We ran DFT (PBEsol) on NiCu2In4 (No. 166) (under biaxial strain of +2% in the (0001) plane) and found that its lowest zone-centre optic mode frequency (negative when imaginary) is 69.74 cm⁻¹.
When In2Ga2AsP3 (No. 160) is calculated with vdW-DF-cx (remark: doubtful: it includes the strain energy of another functional's geometry), the enthalpy of formation is -0.1 eV per atom.
When CsCdBi (No. 129) (strained +3.6% in shear between [100] and [001]) is calculated with DFT (PBEsol), the lowest zone-centre optic mode frequency (negative when imaginary) is 23.71 cm⁻¹.
When Na2HfWO6 (No. 148) is calculated with vdW-DF3-opt2, the volume per atom is 12 Å3/atom.